Calculated properties

ωB97M-V//r²SCAN+rVV10 run on F-terminated bixbyite Y2O3(111) (3.1 F nm⁻²), reaction Y* + 3 F* + 3 Sn(acac)2(g) → Y vacancy + Y(acac)3(g) + 3 SnF(acac)(g) at a top Y atom (originally bonded to 3 O and 3 F), 1.94 nm² supercell (remark: r2SCAN+rVV10 missed its lab check on which materials etch) finished: overall reaction energy, normalised to the number of atoms removed = 6.94 eV
ωB97M-V//r²SCAN+rVV10 run on bulk ZnO in P63mc, etch reaction ZnO(s) + 2 HCl(g) + N2H4(g) → ZnCl2(N2H4)(g) + H2O(g) (remark: only r2SCAN+rVV10 has a lab check's verdict) finished: overall reaction energy, normalised to the number of atoms removed = -0.98 eV
ωB97M-V//r²SCAN+rVV10 run on CoCl2(10-14), reaction Co* + 2 Cl* + 2 NH3(g) → Co vacancy + CoCl2(NH3)2(g) at a top Co atom (originally bonded to 5 Cl), 1.49 nm² supercell (remark: not checked against measurements; another spin state is close in energy) finished: overall reaction energy, normalised to the number of atoms removed = 0.83 eV
rev-vdW-DF2//r²SCAN+rVV10 run on FeCl2 bulk phase in C2/m, etch reaction FeCl2(s) + 2 PMe3(g) → FeCl2(PMe3)2(g) (remark: only r2SCAN+rVV10 has a lab check's verdict) finished: overall reaction energy, normalised to the number of atoms removed = -0.73 eV
r²SCAN+rVV10 run on GaF3 bulk phase in R-3c, etch reaction GaF3(s) + 2 pyridine(g) → GaF3(py)2(g) (py = pyridine) finished: overall reaction energy, normalised to the number of atoms removed = 0.13 eV
RPBE//r²SCAN+rVV10 run on fluorinated anatase TiO2(101), with 10.3 F per nm², reaction Ti* + 4 F* + 2 CH4(g) → Ti vacancy + TiF2(CH3)2(g) + 2 HF(g) at a top Ti atom (originally bonded to 4 O and 2 F), 1.16 nm² cell (remark: r2SCAN+rVV10 missed its lab check on which materials etch) finished: overall reaction energy, normalised to the number of atoms removed = 5.49 eV
r²SCAN+rVV10 run on clean NiO(100), reaction Ni* + 2 Hhfac(g) → Ni vacancy holding 2 H + Ni(hfac)2(g) at a top Ni atom (originally bonded to 5 O), 1.38 nm² supercell (remark: this method missed its lab check on which materials etch; a structure isn't fully relaxed; another spin state is close in energy) finished: overall reaction energy, normalised to the number of atoms removed = -0.24 eV
rev-vdW-DF2//r²SCAN+rVV10 run on fluorinated α-Al2O3(0001) with 15.3×10¹⁴ F/cm², reaction Al* + 3 F* + Si(CH3)3(OCH3)(g) → Al vacancy + AlF2(OCH3)(g) + SiF(CH3)3(g) at a top Al atom (originally bonded to 3 O and 3 F), 1.37 nm² supercell (remark: r2SCAN+rVV10 missed its lab check on which materials etch) finished: overall reaction energy, normalised to the number of atoms removed = 3.97 eV
rev-vdW-DF2//r²SCAN+rVV10 run on β-ZrF4(100) plus one ZrF4 formula unit, reaction Zr* + 4 F* + NH3(g) → ZrF4(NH3)(g) at the added Zr atom (originally bonded to 6 F), 1.54 nm² supercell (remark: not checked against measurements) finished: overall reaction energy, normalised to the number of atoms removed = 0.40 eV
RPBE//r²SCAN+rVV10 run on am-HfO2 with 6.7 F per nm² of surface, reaction Hf* + 4 F* + 2 NH3(g) → Hf vacancy + HfF4(NH3)2(g) at a top Hf atom (originally bonded to 5 F and 1 O), 1.19 nm² supercell (remark: not checked against measurements; one patch of a glass that a learned potential made; the surface is metastable, as it has a lower form) finished: overall reaction energy, normalised to the number of atoms removed = 0.28 eV
RPBE//r²SCAN+rVV10 run on HfF4(100), reaction Hf* + 4 F* + pyridine(g) → Hf vacancy + HfF4(py)(g) (py = pyridine) at a top Hf atom (originally bonded to 6 F), 1.52 nm² cell (remark: not checked against measurements) finished: overall reaction energy, normalised to the number of atoms removed = 0.11 eV
HSE06-D3(BJ)//r²SCAN+rVV10 run on β-ZrF4 (100) surface, reaction Zr* + 4 F* + 4 SiBr4(g) → Zr vacancy + ZrBr4(g) + 4 SiFBr3(g) at a top Zr atom (originally bonded to 6 F), 1.54 nm² supercell (remark: r2SCAN+rVV10 missed its lab check on which materials etch) finished: overall reaction energy, normalised to the number of atoms removed = 1.89 eV
RPBE//r²SCAN+rVV10 run on MnCl2(10-14), reaction Mn* + 2 Cl* + CH4(g) → Mn vacancy + MnCl(CH3)(g) + HCl(g) at a top Mn atom (originally bonded to 5 Cl), 1.58 nm² supercell (remark: r2SCAN+rVV10 missed its lab check on which materials etch) finished: overall reaction energy, normalised to the number of atoms removed = 3.07 eV
rev-vdW-DF2//r²SCAN+rVV10 run on NiCl2 bulk phase in R-3m, etch reaction NiCl2(s) + 2 Hhfac(g) → Ni(hfac)2(g) + 2 HCl(g) (remark: only r2SCAN+rVV10 has a lab check's verdict; a structure isn't fully relaxed; another spin state is close in energy) finished: overall reaction energy, normalised to the number of atoms removed = 0.96 eV
ωB97M-V//r²SCAN+rVV10 run on F-terminated bixbyite In2O3(111) (3.4 F nm⁻²), reaction In* + 3 F* + 2 HNMe2(g) → In vacancy + InF(NMe2)2(g) + 2 HF(g) at a top In atom (originally bonded to 3 O and 3 F), 1.78 nm² supercell (remark: r2SCAN+rVV10 missed its lab check on which materials etch) finished: overall reaction energy, normalised to the number of atoms removed = 7.63 eV
HSE06-D3(BJ)//r²SCAN+rVV10 run on α-AlF3(01-12) with one extra AlF3 formula unit, reaction Al* + 3 F* + Sn(acac)2(g) → AlF2(acac)(g) + SnF(acac)(g) at the added Al atom (originally bonded to 5 F), 1.92 nm² supercell (remark: r2SCAN+rVV10 missed its lab check on which materials etch) finished: overall reaction energy, normalised to the number of atoms removed = 1.77 eV
HSE06-D3(BJ)//r²SCAN+rVV10 run on SnO2 bulk phase in P42/mnm, etch reaction SnO2(s) + 4 CH3COOH(g) → Sn(CH3COO)4(g) + 2 H2O(g) (remark: only r2SCAN+rVV10 has a lab check's verdict) finished: overall reaction energy, normalised to the number of atoms removed = 0.55 eV
rev-vdW-DF2//r²SCAN+rVV10 run on CaF2(111), reaction Ca* + 2 F* + 2 Al(CH3)3(g) → Ca vacancy + Ca(CH3)2(g) + 2 AlF(CH3)2(g) at a top Ca atom (originally bonded to 7 F), 1.52 nm² cell (remark: r2SCAN+rVV10 missed its lab check on which materials etch) finished: overall reaction energy, normalised to the number of atoms removed = 7.19 eV
ωB97M-V//r²SCAN+rVV10 run on ZnF2(110), reaction Zn* + 2 F* + 2 NH3(g) → Zn vacancy + ZnF2(NH3)2(g) at a top Zn atom (originally bonded to 5 F), 1.65 nm² supercell (remark: not checked against measurements) finished: overall reaction energy, normalised to the number of atoms removed = 2.11 eV
ωB97M-V//r²SCAN+rVV10 run on LaCl3 bulk phase in P63/m, etch reaction LaCl3(s) + TMEDA(g) → LaCl3(TMEDA)(g) (TMEDA = tetramethylethylenediamine) (remark: only r2SCAN+rVV10 has a lab check's verdict) finished: overall reaction energy, normalised to the number of atoms removed = 1.47 eV
rev-vdW-DF2//r²SCAN+rVV10 run on ZnCl2 bulk phase in Pna21, etch reaction ZnCl2(s) + CH4(g) → ZnCl(CH3)(g) + HCl(g) (remark: only r2SCAN+rVV10 has a lab check's verdict) finished: overall reaction energy, normalised to the number of atoms removed = 2.56 eV
HSE06-D3(BJ)//r²SCAN+rVV10 run on AlOF (amorphous), reaction Al* + 3 F* + 2 Zn(C2H5)2(g) → Al vacancy + AlF(C2H5)2(g) + 2 ZnF(C2H5)(g) at a top Al atom (originally bonded to 4 F and 2 O), surface: rebuilt, cell area: 1.39 nm² (remark: r2SCAN+rVV10 missed its lab check on which materials etch; one site of one small amorphous model) finished: overall reaction energy, normalised to the number of atoms removed = 6.58 eV
r²SCAN+rVV10 run on fluorinated beta-Ga2O3(010), 11.6 F/nm², reaction Ga* + 3 F* + 3 iPrOH(g) → Ga vacancy + Ga(OiPr)3(g) + 3 HF(g) at a top Ga atom (originally bonded to 3 F and 2 O), 1.37 nm² supercell (remark: this method missed its lab check on which materials etch; the surface is metastable, as it has a lower form) finished: overall reaction energy, normalised to the number of atoms removed = 5.64 eV
ωB97M-V//r²SCAN+rVV10 run on InF3(01-12), reaction In* + 3 F* + 3 Zn(C2H5)2(g) → In vacancy + In(C2H5)3(g) + 3 ZnF(C2H5)(g) at a top In atom (originally bonded to 6 F), 1.17 nm² supercell (remark: r2SCAN+rVV10 missed its lab check on which materials etch) finished: overall reaction energy, normalised to the number of atoms removed = 3.80 eV
ωB97M-V//r²SCAN+rVV10 run on MgF2(110), reaction Mg* + 2 F* + 2 HBr(g) → Mg vacancy + MgBr2(g) + 2 HF(g) at a top Mg atom (originally bonded to 5 F), 1.58 nm² supercell (remark: r2SCAN+rVV10 missed its lab check on which materials etch) finished: overall reaction energy, normalised to the number of atoms removed = 5.35 eV
rev-vdW-DF2//r²SCAN+rVV10 run on β-PbF2 (111) surface, reaction Pb* + 2 F* + Hacac(g) → Pb vacancy + PbF(acac)(g) + HF(g) at a top Pb atom (originally bonded to 7 F), 1.35 nm² supercell (remark: r2SCAN+rVV10 missed its lab check on which materials etch; the vacancy's form may be peculiar to r2SCAN+rVV10) finished: overall reaction energy, normalised to the number of atoms removed = 3.03 eV
ωB97M-V//r²SCAN+rVV10 run on fluorinated monoclinic ZrO2(-111) surface at a F coverage of 18.0 nm⁻², reaction Zr* + 4 F* + 2 H2(g) → Zr vacancy + ZrH2F2(g) + 2 HF(g) at a top Zr atom (originally bonded to already come out onto the surface, 6.4 Å from its site, and has 6 F), surface: rebuilt, cell area: 1.33 nm² (remark: r2SCAN+rVV10 missed its lab check on which materials etch; the surface has many rebuilt forms, and lower ones may exist; the surface is metastable, as it has a lower form) finished: overall reaction energy, normalised to the number of atoms removed = 6.90 eV
RPBE//r²SCAN+rVV10 run on BaF2(111), reaction Ba* + 2 F* + 2 Hacac(g) → Ba vacancy + Ba(acac)2(g) + 2 HF(g) at a top Ba atom (originally bonded to 7 F), 1.48 nm² supercell (remark: r2SCAN+rVV10 missed its lab check on which materials etch) finished: overall reaction energy, normalised to the number of atoms removed = 4.09 eV
rev-vdW-DF2//r²SCAN+rVV10 run on α-PdCl2(110), reaction Pd* + 2 Cl* + 2 CO(g) → Pd vacancy + PdCl2(CO)2(g) at a top Pd atom (originally bonded to 4 Cl), 1.55 nm² cell (remark: not checked against measurements) finished: overall reaction energy, normalised to the number of atoms removed = 1.42 eV
RPBE//r²SCAN+rVV10 run on CuCl2 bulk phase in C2/m, etch reaction CuCl2(s) + en(g) → CuCl2(en)(g) (en = ethylenediamine) (remark: only r2SCAN+rVV10 has a lab check's verdict) finished: overall reaction energy, normalised to the number of atoms removed = -0.55 eV
rev-vdW-DF2//r²SCAN+rVV10 run on SnF4 bulk phase in I4/mmm, etch reaction SnF4(s) + HCl(g) → SnF3Cl(g) + HF(g) (remark: only r2SCAN+rVV10 has a lab check's verdict) finished: overall reaction energy, normalised to the number of atoms removed = 1.05 eV
ωB97M-V//r²SCAN+rVV10 run on YF3 bulk phase in Pnma, etch reaction YF3(s) + 2 Hhfac(g) → YF(hfac)2(g) + 2 HF(g) (remark: only r2SCAN+rVV10 has a lab check's verdict) finished: overall reaction energy, normalised to the number of atoms removed = 3.35 eV